Computed values

Compound  Case  Theory  Remark  Minimum segregation energy over all sites, relative to the most stable bulk Cu site (negative if bound) [eV]
Co at the Σ13 (320)[001] symmetric tilt grain boundary in fcc Cu  1.45 solute atoms per nm²  RPBE  the same calculation in r2SCAN missed its lab check; the solute's site lies off the boundary plane  0.12